C10H14O4Pt (P-1), at 1.5 GPa by r2SCAN+rVV10 (remark: doubtful) → hole eff. mass (directional harmonic avg.) 1.618 m_e